Computed values

ZrCoZn (space group Cmcm) by DFT-r2SCAN → lattice constant a 4.001 Å, lattice constant b 8.941 Å, lattice constant c 5.085 Å, density 7.869 g/cm³, mean distance to the nearest neighbour 2.569 Å